ZnHfN2 (Pna21), (110) surface by r2SCAN (remark: may be polar) => surface energy 1.8 J/m^2
MgZrNb2O8(010) slab (P2) by r2SCAN (remark: may be polar) => surface energy 1.4 J/m^2
Na3PaO4(001) slab (I4/mmm) by r2SCAN => surface energy 0.8 J/m^2
NbCl4(001) slab (C2/m) by r²SCAN+rVV10 => surface energy 0.1 J/m^2
LuRu2Si2(105) slab (I4/mmm) by r2SCAN => surface energy 1.9 J/m^2
In2GeSe(102) slab (I-42d) by r2SCAN => surface energy 0.5 J/m^2
SrIr2In2(100) slab (I4/mmm) by r²SCAN+rVV10 => surface energy 1.3 J/m^2
Cu2SiTe2Se (Cc), (021) surface by r²SCAN+rVV10 (remark: may be polar) => surface energy 0.5 J/m^2
Nb6MoRu (I4/mmm), (105) surface by r²SCAN+rVV10 => surface energy 3.2 J/m^2
KCuSe(11-23) slab (P6_3/mmc) by r²SCAN+rVV10 => surface energy 0.5 J/m^2
TlAgHgSe3 (Cm), (20-1) surface by r²SCAN+rVV10 => surface energy 0.4 J/m^2
NaC10NF14(001) slab (P-1) by r2SCAN => surface energy 0.0 J/m^2
LaNiIn4(150) slab (Cmcm), spin-unpolarized by r2SCAN => surface energy 0.9 J/m^2
Ag2SiS3(010) slab (Cc) by r2SCAN => surface energy 0.4 J/m^2
Fe13Ge3(110) slab (Pm-3m) by r2SCAN => surface energy 1.9 J/m^2
CaO(211) slab (Pm-3m) by r²SCAN+rVV10 (remark: perhaps lowered by a distortion) => surface energy 0.8 J/m^2 [observed: CaO (Fm-3m): mean surface energy = 1.31 J/m² (heat of solution)]